Simulation summary

crystal & symmetry & system & method & average DOS within approximately ±0.2 eV of the Fermi level [states/eV per atom] \\
\hline
VNbC$_{2}$ & #141 & lattice fixed to that of TaNbC$_{2}$ & GGA-PBEsol & 0.583 \\